Simulation summary

When C3H12F3N [Pnma] is calculated with r2SCAN+rVV10, the average Bader volume per C atom is 9.5 Å3, the average Bader volume per H atom is 4.8 Å3, the average Bader volume per N atom is 9.1 Å3 and the average Bader volume per F atom is 17.8 Å3.
When Sc2BaO4 [Cmcm] is calculated with r2SCAN meta-GGA, the average Bader volume per Ba atom is 20.7 Å3, the average Bader volume per Sc atom is 8.8 Å3 and the average Bader volume per O atom is 14.1 Å3.
When PtCu2Au8 [C2/m] is calculated with r2SCAN meta-GGA, the average Bader volume per Pt atom is 17.3 Å3, the average Bader volume per Cu atom is 11.2 Å3 and the average Bader volume per Au atom is 17.4 Å3.
We ran r2SCAN meta-GGA on SnAu2Sc [Fm-3m] and found that its average Bader volume per Sc atom is 11.1 Å3, its average Bader volume per Au atom is 23.9 Å3 and its average Bader volume per Sn atom is 19.6 Å3.